* zinc blende boron phosphide, germanium-on-phosphorus substitution: DD-RSH-CAM (remark: this charge state isn't settled) shortest Ge–B bond length, q = +1 2.01 angstrom, magnitude of the Ge displacement from its lattice site for defect charge +1 0.06 angstrom, shortest Ge–B bond length, q = 0 2.03 angstrom, magnitude of the Ge displacement from its lattice site for defect charge 0 0.03 angstrom
* clean Si0.25Ge0.75(001)-2×1, band of the Si-H stretch of SiH bonded to two Cl and Si (one mode per cell) at the reacting site after the step SiH2Cl2(g) → SiHCl2* + H* (at the two atoms of one dimer (bare Si and bare Si)), 2.5 nm² cell: DFT-PBEsol (remark: not checked against measurements; the product may have lower forms) IR intensity per cell with the field normal to the surface 1.4 km/mol
* Mo(PF)* → Mo* + PF* on the Mo(110) surface: RPBE//rev-vdW-DF2 activation energy from the adsorbed reactant 0.76 eV
* amorphous SiO2 slab bearing 4.1 OH per square nanometer of surface, band of the O-H stretch of weakly hydrogen-bonded OH bonded to Si (one mode per cell) at the reacting site after the step O-H* + SiMe3Cl → O-SiMe3* + HCl, 1.5 nm² cell: DFT-PBEsol (remark: such values missed their lab check in r2SCAN+rVV10; one small patch, and a learned potential made the glass; the product may have lower forms) band position (harmonic approximation) 3579 cm-1
* CH3C(CH)CHC(C)CH2* → CH3C(C)CHC(C)CH2* + H* on Ru(10-15): harmonic transition-state theory on rev-vdW-DF2 (remark: this method missed its lab check on barriers) log10 of the forward rate constant in s⁻¹ at 200 °C 8.1, log10 of the forward rate constant in s⁻¹ at 300 °C 9.0, log10 of the forward rate constant in s⁻¹ at 400 °C 9.7, log10 of the reverse rate constant in s⁻¹ at 300 °C, per site at unit coverages -0.7
* a free-standing (110) film of 6 cation layers cut from tetragonal (P42/nmc) ZrO2, indexed on a 3.6 × 3.6 × 5.2 Å cell, with 1 HF taken up on each face per 26 Å² cell: r2SCAN+rVV10 (remark: not checked against measurements; it may have no barrier to the lower form; only metastable) relative change in interlayer spacing from the bulk value for cation layers 1 and 2 (layer 1 at the surface, mean of the two faces) 2.5 %, relative change in interlayer spacing from the bulk value for cation layers 2 and 3 (layer 1 at the surface, mean of the two faces) -0.1 %, relative change in interlayer spacing from the bulk value for cation layers 3 and 4 (layer 1 at the surface, mean of the two faces) 0.6 %
* NH on Al-terminated theta-CuAl2(001), 1.46 nm² cell: r2SCAN+rVV10//rev-vdW-DF2 (remark: not checked against measurements; the surface itself rearranges) mean formation energy per adsorbate at 10.9 per nm², against NH3(g) and H2(g) -1.22 eV, mean formation energy per adsorbate at 11.6 per nm², against NH3(g) and H2(g) -1.14 eV, mean formation energy per adsorbate at 13.0 per nm², against NH3(g) and H2(g) -0.95 eV
* Mo(PF3)4 on Si-terminated h-MoSi2(10-11): rev-vdW-DF2 minimum adsorbate–surface Mo–Si distance 2.57 angstrom, maximum Mo-P bond length within the adsorbate 2.42 angstrom, F–P bond distance in the adsorbate 1.58 angstrom